Calculated properties

Within DFT (r2SCAN), Vac_Cu^0 in cuprous sulfide (space group #96) (Cu-rich limit) is found to have a formation enthalpy of 0.21 eV.

Within DFT (r2SCAN), Vac_Ir^0 in La4IrAg (space group #216) (Ir-rich limit) is found to have a formation enthalpy of 2.58 eV.

Within r2SCAN+rVV10, Vac_O^0 in InNbTeO5(TeO3) (space group #29) (O-rich limit) is found to have a formation enthalpy of 3.35 eV.

Within DFT (r2SCAN), Vac_O^0 in praseodymium indate (space group #62) (O-rich limit) is found to have a formation enthalpy of 5.01 eV.